1. FeCoGe4(111) surface in Cmmm, #65, terminated by 2 Ge over FeCo: DFT (r2SCAN) vacuum work function 4.3 eV
2. Y3Mg3RhPtCu in P-6, (10-10) surface, ending in YMgCu over Mg and Rh: DFT (r2SCAN) vacuum work function 3.3 eV
3. V5SiB2 in I4/mcm, (001) surface, ending in 2 V over VB2: DFT (r2SCAN) vacuum work function 4.2 eV
4. Mg5In3(001) surface in Fmmm, #69, terminated by 2 Mg over In: DFT (r2SCAN) vacuum work function 3.5 eV
5. manganese(III) sulfide (Mn2S3) in R-3, #148, (11-26) surface plane, terminated by 3 S over 4 Mn: DFT (r2SCAN) vacuum work function 5.4 eV
6. HfZr2NiIr2Ga3(011) surface in Amm2, #38, terminated by Ir over Zr: DFT (r2SCAN) vacuum work function 4.0 eV
7. dihafnium nitride (Hf2N) in Pnnm, #58, (110) surface plane, terminated by Hf over Hf and 2 N: DFT (r2SCAN) vacuum work function 3.6 eV
8. GeSiTe3(0001) surface in P-31m, #162, terminated by 3 Te over Si: r2SCAN+rVV10 vacuum work function 5.1 eV
9. Sc6Zn5Sn(010) surface in Cmmm, #65, terminated by Zn over Sc2Zn: DFT (r2SCAN) vacuum work function 3.9 eV
10. ScZrCo2Al(011) surface in Imm2, #44, terminated by ScCo over Al: DFT (r2SCAN) vacuum work function 3.3 eV
11. DyCuSi(10-10) surface in P6_3/mmc, #194, terminated by CuSi over CuSi: DFT (r2SCAN) vacuum work function 4.7 eV
12. Mg5CrRh6(011) surface in Immm, #71, terminated by Rh over Mg and Rh: DFT (r2SCAN) vacuum work function 3.9 eV
13. YGe in Pnma, (001) surface, ending in Y over Ge: DFT (r2SCAN) vacuum work function 3.2 eV
14. YRh3O6(001) surface in Cmmm, #65, terminated by YRhO4 over Rh2O2: DFT (r2SCAN) vacuum work function 3.7 eV
15. SrMnNiP2(101) surface in I-4m2, #119, terminated by half a plane of Sr over Ni: DFT (r2SCAN) vacuum work function 2.7 eV
16. rock-salt ScSb in Fm-3m, (110) surface, ending in half a plane of ScSb over ScSb: r2SCAN+rVV10 vacuum work function 4.4 eV
17. AuNbS2 in P-6m2, (10-11) surface, ending in Nb over S: DFT (r2SCAN) vacuum work function 3.8 eV
18. TiTa3C4 in Pm-3m, (110) surface, ending in half a plane of Ta2C2 over TiTaC2: DFT (r2SCAN) vacuum work function 3.7 eV
19. erbium disilicide (ErSi2) in P6/mmm, #191, (0001) surface plane, terminated by 2 Si over Er: DFT (r2SCAN) vacuum work function 4.4 eV
20. NiCu3(100) surface in Pm-3m, #221, terminated by NiCu over 2 Cu: DFT (r2SCAN) vacuum work function 4.8 eV
21. Y5Zn4Al(001) surface in P4/mmm, #123, terminated by Zn over Y, Zn, Y, Zn, Y and Al: DFT (r2SCAN) vacuum work function 4.2 eV
22. CaAuSn in Imm2, (101) surface, ending in Ca over 2 Au: DFT (r2SCAN) vacuum work function 2.6 eV
23. Sr2Cr3As2O2(114) surface in I4/mmm, #139, terminated by SrAs over Cr2O2: DFT (r2SCAN) vacuum work function 3.4 eV
24. alpha-MoSi2 in I4/mmm, (101) surface, ending in Si over Mo: DFT (r2SCAN) vacuum work function 5.1 eV; vs expt.: MoSi2 (I4/mmm): work function = 4.73 eV
25. Mn5Ga2B2(001) surface in Cmce, #64, terminated by MnGa2 over B: DFT (r2SCAN) vacuum work function 4.0 eV
26. full-Heusler Ni2HfSn in Fm-3m, (111) surface, ending in half a plane of Sn over Ni: DFT (r2SCAN) vacuum work function 4.7 eV
27. SrMo6Se4S4(001) surface in P1, #1, terminated by Sr over Se and Mo: DFT (r2SCAN) vacuum work function 2.8 eV
28. V6O11 in P-1, (001) surface, ending in O over O and 2 V: DFT (r2SCAN) vacuum work function 4.8 eV
29. TaTe5 in Cmcm, (001) surface, ending in Te over Te and TaTe: r2SCAN+rVV10 vacuum work function 4.8 eV
30. La4Ge3(100) surface in I-43d, #220, terminated by 2 La over 2 Ge: DFT (r2SCAN) vacuum work function 2.7 eV
31. ZrFe5P3(100) surface in Pnma, #62, terminated by Fe over P: DFT (r2SCAN) vacuum work function 4.3 eV
32. In2O(PO4) in P-1, #2, (01-1) surface plane, terminated by O over O: DFT (r2SCAN) vacuum work function 6.0 eV